| formula | system | functional | remark | result |
|---|---|---|---|---|
| GaN | molybdenum in an interstitial position, charge +2, spin 1, about Cs symmetry, nucleus: N with 3 Ga at 1.93 to 1.96 Å and 1 Mo at 2.08 Å, 2.08 Å from the atom with the most spin | hybrid DFT (HSE06) | - | principal component of A(¹⁴N) with the smallest absolute value 2.83 MHz; intermediate-magnitude principal value of the ¹⁴N hyperfine tensor -2.84 MHz; principal ¹⁴N hyperfine coupling constant of largest magnitude 2.87 MHz; core spin-polarisation contribution to the ¹⁴N Fermi contact term -3.32 MHz |
| hafnon (HfSiO₄) | aluminum-aluminum pair (Al_Si–Al_Si), charge -1, spin 1/2, about Cs symmetry, nucleus: Al with 4 O at 1.70 to 1.81 Å, part of the defect, 1.81 Å from the atom with the most spin | r2SCAN on HSE06 geometries | this charge is never the stable one | N↑ − N↓ in the atom's Voronoi cell -0.008 electrons |
| SiH₄ adsorbed on (100)-oriented CoSi with Co/Si termination after predeposition of 13.7 Si atoms/nm² | slab area 1.17 × 10⁻¹⁴ cm² per cell | r2SCAN+rVV10//rev-vdW-DF2 | the same calculation in rev-vdW-DF2 missed its lab check on clean surfaces; it may split as it lands; the slab's lower magnetic state isn't used; it binds differently on the clean surface | change in E_ads with respect to the pristine surface (positive = less strongly bound) 1.06 eV |
| TiN/o-HfO₂/TiN stack in short circuit ((001)-oriented Pca2_1 film, Ti-terminated (111) electrodes) | 8 cation planes thick, rock-salt TiN strained to fit the film, abrupt single-domain model, polarization counted from cubic fluorite, with 1/2 O removed and 1/2 F added for each outermost cation at its top interface, polarized toward the top interface | LDA on r2SCAN+rVV10 geometries | not checked against measurements; includes any change in the interface's reconstruction | energy change from the stoichiometric interface (relative to O2 and F2 at 0 K, uncorrected) 0.62 eV per O replaced |